DFT results

We ran GAM on a neutral antimony self-interstitial (Sb_i) in In2SbTi5 in I4/mmm (32-atom cell) and found that its density of states within about 0.4 eV of the Fermi level is 0.932 states/eV per atom.
We ran PBEsol on a copper-for-zinc substitution (CuZn) in RuSc2Zn2 in I4/mmm (1 in 10) and found that its density of states within about 0.4 eV of the Fermi level is 0.354 states/eV per atom.
When a silver-for-platinum substitution (AgPt) in In3Pt2 in P-3m1 (16.7% Ag) is calculated with r2SCAN, the density of states within about 0.4 eV of the Fermi level is 0.243 states/eV per atom.
When a tungsten-for-vanadium substitution (W_V) in Al6NbV in P4/mmm (1 in 4) is calculated with PBEsol, the density of states within about 0.4 eV of the Fermi level is 0.253 states/eV per atom.